Crystal	Case	Method	Remark	Initial-state Zn 1s binding-energy shift (relative to its element's mean in the defect-free film) [eV]	Initial-state Zn 1s binding-energy shift (relative to the same atom without the defect) [eV]
amorphous Ga-Zn-O with Ga:Zn = 1:2	Zn atom (bonded to 4 O; 1.68 Å from the defect) at an O vacancy (charge 0; the missing O was bonded to 4 Zn; nearest metals Zn at 1.7 Å, Zn at 1.8 Å, Zn at 2.0 Å, Zn at 3.1 Å and Zn at 3.3 Å)	r2SCAN	not checked against measurements; a learned potential made the glass; with the core hole its sign may differ	0.09	-0.16
amorphous In-Ga-Zn oxide (In:Ga:Zn = 2:1:3)	Zn atom (bonded to 4 O and 1 H; to 4 O without the defect; 2.22 Å from the defect) at an O vacancy with one H 3.7 Å away (charge +1; as H on metal; the missing O was bonded to 3 In and 2 Zn; the metals nearest to the vacant site are Zn at 2.2 Å, In at 2.2 Å, In at 2.3 Å, In at 2.5 Å and Zn at 2.5 Å)	r2SCAN	not checked against measurements; a learned potential made the glass; without the cell's charged background, about 0.2 eV higher per unit of positive charge; with the core hole its sign may differ	-0.35	0.07